Calculated properties

transition-state theory on ωB97M-V//r2SCAN+rVV10 gives HfCl4 adsorbed on a full inhibitor layer of (dimethylamino)trimethylsilane (bound by SiMe3(NMe2) → SiC3H9* + C2H6N*; 0.7 per nm²) on dried amorphous SiO2, with strained, exposed Si and 1.4 free OH per nm² (1.45 nm² cell, gas at 10 Pa) (remark: not checked against measurements; one patch of a glass that a learned potential made; the slab has a lower form; with estimated vibrations) a log10 of the equilibrium fractional coverage by the intact molecule, ignoring reactions (250 °C) of -4.4.

transition-state theory on HSE06-D3(BJ)//r2SCAN+rVV10 predicts that the reaction C5H10F3OSi* + H* → C5H11F3OSi at a full inhibitor layer of (dimethylamino)dimethyl(3,3,3-trifluoropropyl)silane (bound by SiMe2(C2H4CF3)(NMe2) + H* → SiC5H10F3* + C2H7N; 1.7 per nm²) on amorphous HfO2 with 6.7 OH per nm² (1.19 nm² cell) (remark: r2SCAN+rVV10 missed its lab check on layers' densities and losses; one patch of a glass that a learned potential made) has a log10 of the net rate per site in s⁻¹, ignoring competing reactions (150 °C) of -7.2, a log10 of the net rate per site in s⁻¹, ignoring competing reactions (250 °C) of -2.1, a log10 of the net rate per site in s⁻¹, ignoring competing reactions (350 °C) of 1.3 and a log10 of the net rate per site in s⁻¹, ignoring competing reactions (450 °C) of 3.8.

transition-state theory on r2SCAN+rVV10 predicts that the reaction HfCp2Me2 → Hf(C5H5)Me2* + C5H5* (HfCp2Me2 = bis(cyclopentadienyl)dimethylhafnium) at a full inhibitor layer of butanethiol (bound by BuSH → C4H9S* + ½ H2; 5.7 per nm²) on clean Ru(0001) (1.57 nm² cell, gas at 10 Pa) (remark: not checked against measurements; a surface atom is drawn up, over an unknown barrier; from a constrained structure, not a true saddle; with estimated vibrations) has a log10 of the prefactor of the reaction from the adsorbed state in s⁻¹ (250 °C) of 10.6 and a log10 of the rate constant of the reaction from the adsorbed state in s⁻¹ (250 °C) of -51.4.

optB88-vdW//r2SCAN+rVV10 predicts that the reaction MoCl5 → MoCl4* + Cl* at a full inhibitor layer of phenylphosphonic acid (bound by PhPO3H2 → PC6H6O3* + ½ H2; 2.0 per nm²) on clean W(110) (1.48 nm² cell) (remark: not checked against measurements; from a constrained structure, not a true saddle; the adsorbed precursor is ionized, so this holds only at about one per cell) has an activation barrier (from the adsorbed state) of 2.93 eV.